We ran GGA-PBE on a sheet of Pb3ZrS8 and found that its EA is 6.52 eV.
We ran WC on a sheet of Ta2BiScO4S4 (remark: doubtful) and found that its EA is 3.62 eV.
When a sheet of Bi2Te3 is calculated with r²SCAN, the EA is 4.40 eV.
When a sheet of Pb3CaI8 is calculated with PBE+D3(BJ), the EA is 3.75 eV.
We ran PBE+rVV10L on a sheet of GeSb2Se2Te2 (remark: doubtful) and found that its EA is 4.98 eV.
When a sheet of BiSbSe3 is calculated with DFT-LDA (remark: doubtful), the EA is 5.26 eV.
We ran HSE on a sheet of PtZrTiS6 and found that its EA is 4.95 eV.
When a sheet of MgZnAsCl (+0.5% biaxial strain in its plane) is calculated with GGA-PBE (remark: doubtful), the EA is 3.95 eV.